DFT results

ordered Ni7Ga0.5Al0.5 (P4/mmm), neutral Ni vacancy (site 4 of 5), 32-atom supercell, elemental reference states
functional: PET-OMat-S (machine-learned potential)
defect formation enthalpy ΔH_f: 1.68 eV

CaZn4Al2(101) surface (I4/mmm), 4.1 Å thick film
functional: r2SCAN+D3(BJ)-ATM
WF: 4.54 eV